First-principles data

With rev-vdW-DF2, we obtain for an AbbA BaaB In2SSe homobilayer of GaSe-type layers, sequence S-In-In-Se / Se-In-In-S from the bottom up (bottom-up stacking notation, uppercase anions) (remark: not checked against measurements) a calculated band gap of 1.07 eV. With HSE06 on r2SCAN+rVV10 geometries, we obtain for antipolar orthorhombic (Pbca) ZrO2 with Sn on 6.25% of the cation sites (clamped to the polar phase's (111) plane at 0% biaxial strain, in its own lowest orientation, one quasi-random Zr30Sn2O64 cell) (remark: not checked against measurements) a calculated band gap (counting any defect levels) of 5.26 eV. With DFT-PBEsol, we obtain for perovskite-type SrTiO3 in which lead replaces 2 of the strontium atoms in 8 formula units (single SQS cell, no applied stress, Pm space group) (remark: not checked against measurements; its symmetry isn't settled) a calculated band gap of 2.11 eV. With HSE06 on r2SCAN+rVV10 geometries, we obtain for AlN, layered hexagonal, buckling suppressed by constraint, cation-site dopants Zn (16.7%) and Hf (16.7%) (ε_xx = ε_yy = 0% referred to the wurtzite phase's (0001) plane, one SQS realization, Al32Zn8Hf8N48) (remark: this method missed its lab check) a calculated band gap (counting any defect levels) of 2.16 eV. With HSE06 on r2SCAN+rVV10 geometries, we obtain for wurtzite Al0.67Sc0.33N with As on 2.08% of the anion sites (stress-free, one quasi-random Al32Sc16N47As cell) (remark: this method missed its lab check) a calculated band gap (counting any defect levels) of 3.68 eV. Calculations on perovskite SrHfO3 with 1 In for Hf and 1 F for O in 8 formula units (lowest arrangement found, stress-free, space group P1) with HSE06 on r2SCAN+rVV10 geometries (remark: not checked against measurements) yield a calculated band gap of 5.60 eV. With HSE06 on r2SCAN+rVV10 geometries, we obtain for HfO2 (polar orthorhombic Pca2₁) doped with Y on 6.25% of the cation sublattice and charge-balanced by vacancies on 1.56% of O sites ((001) film, -1% biaxial strain, one Hf30Y2O63 SQS, lowest-barrier unconstrained switching path found, 32 f.u.) a calculated band gap (at the transition state) of 5.20 eV. Calculations on monolayer H-WTe2 on a polar monolayer of CuInP2S6 (√3×√3 on 1×1 cells, rotated by 30°, the polar layer strained to fit, the polar layer's dipole away from H-WTe2, which lies on its side without the Cu) with HSE06 on r2SCAN+rVV10 geometries (remark: not checked against measurements) yield a calculated band gap of 0.77 eV. Calculations on Hf0.5Zr0.5O2 (polar orthorhombic Pca2₁) doped with Lu on 6.25% of the cation sublattice and charge-balanced by vacancies on 1.56% of O sites (ε_xx = ε_yy = 0% referred to the polar phase's (001) plane, this phase's own lowest-energy orientation, one SQS realization, Hf15Zr15Lu2O63) with DFT (LDA) (remark: not checked against measurements) yield a calculated band gap (counting any defect levels) of 3.36 eV. Calculations on Sr-doped antipolar Pbca HfO2 (Sr on 6.25% of cation sites, compensating vacancies on 3.12% of O sites) with the dopants filling adjacent cation planes normal to the polar-phase c axis one after another (unstrained Hf30Sr2O62 supercell) with HSE06 on r2SCAN+rVV10 geometries (remark: not checked against measurements) yield a calculated band gap (counting any defect levels) of 5.53 eV. With DD-PBE0 on r2SCAN+rVV10 geometries, we obtain for perovskite CaTiO3 with 2 K for Ca and 1 O vacancy per 8 formula units (cell relaxed to zero stress, most favorable configuration found, in space group Pm) (remark: not checked against measurements) a calculated band gap of 3.86 eV. Calculations on a H-MoTe2 monolayer on a polar monolayer of CuGaP2Se6 (√3×√3 on 1×1 cells, rotated by 30°, the polar layer strained to fit, the polar layer's dipole away from H-MoTe2, which lies on its side without the Cu) with rev-vdW-DF2 with spin-orbit coupling (remark: not checked against measurements; the polarity is only the starting one, as the polar layer doesn't keep both) yield a calculated band gap of 0.57 eV.